Calculated properties

Task: estimate the r²SCAN result for cleavage through a sheet of interstitial N in the (111) plane of Ir [Fm-3m, cubic] (3.91 N atoms/nm² (1 per 4 primitive surface cells), charge-neutral supercell, cleaved between atomic layers 2.22 Å apart) (remark: not checked against measurements).
Answer: change in relaxed work of separation per N atom (bulk-to-surface segregation energy, negative if embrittling) -2.98 eV, relative change in relaxed work of separation with respect to the pure crystal -37.1 % and relaxed cleavage energy (sum over both faces) 3.17 J/m²